We ran DFT-r2SCAN on an O atom (bonded to 2 In and 1 Ga at 1.81 to 2.19 Å) in amorphous oxide of In and Ga in the atomic ratio 3:1 (defect-free, quenched sample 2) (remark: such values missed their lab check; a learned potential made the glass) and found that its quadrupole coupling C_Q of ¹⁷O is 5.37 MHz and its field-gradient asymmetry η is 0.58.

We ran DLPNO-CCSD(T)/CBS//B3LYP-D4 plus ωB97M-V/SMD solvation with no outer waters and a literature proton hydration energy on the reaction [SbCl(OH)5]⁻(aq) ⇌ [SbOCl(OH)4]²⁻(aq) + H⁺(aq) (remark: the same calculation in ωB97M-V/SMD missed its lab check; the method's mean absolute error on like measurements is 4.4 log units) and found that its pKa at 25 °C is 20.9.

When gaseous TiFCl2⁻ (triplet, anion of: dichlorofluorotitanium) is calculated with ωB97X-D3(BJ), the zero-point energy is 0.096 eV.

When an In atom (neighbours O at 2.05, 2.06, 2.11, 2.23 and 2.63 Å; nearest metal In at 3.30 Å; 7.67 Å from the defect) at an O vacancy holding one H (charge 0; as H on metal; the missing O was bonded to 3 In and 1 Zn; nearest metals In at 2.0 Å, In at 2.1 Å, Zn at 2.4 Å, Zn at 3.2 Å and Zn at 3.2 Å) in amorphous In-Ga-Zn-O (In:Ga:Zn = 2:1:3) is calculated with HSE06 on r2SCAN geometries (remark: a learned potential made the glass; it may ionize in a larger cell; this form is never the stable one in HSE06), the net s spin on the atom (in its PAW sphere) is 0.002 electrons, the net p spin on the atom (in its PAW sphere) is 0.000 electrons and the net d spin on the atom (in its PAW sphere) is 0.000 electrons.